Computed values

## Si [Fd-3m], ordered alloy with C on 1 of 8 Si sites, neutral Si7C cell of symmetry P-43m, in shear on (111) along [11-2], other stresses relaxed
DFT (r2SCAN) results
strain normal to the shear plane at 21% shear strain: 0.1 %
strain normal to the shear plane at 24.5% shear strain: 0.0 %
strain normal to the shear plane at 26.5% shear strain: -0.2 %
strain normal to the shear plane at 28% shear strain: -0.3 %
strain normal to the shear plane at 31.5% shear strain: -0.5 %